Simulation summary

[RPBE] Mo migration along the Σ5 (210)[001] symmetric tilt grain boundary in fcc Rh (remark: the same calculation in r2SCAN missed its lab check): E_seg relative to the most stable bulk Rh site (negative = bound) = -0.05 eV